First-principles data

Task: estimate the r²SCAN result for ScSb2 in Pnma (remark: metallic, and in good metals electrons carry most of the heat).
Answer: ratio of bulk modulus to shear modulus 1.88, longitudinal sound velocity vL 4.27 km s⁻¹, shear wave velocity 2.38 km s⁻¹, average speed of sound 2.65 km s⁻¹, θ_Debye 271 K and amorphous limit of the lattice thermal conductivity 0.59 W/mK

Task: estimate the r²SCAN result for CmAlH6 in R-3m.
Answer: in-plane electron effective mass m*ab 0.33 mₑ and electron effective mass me* along the c direction 2.2 mₑ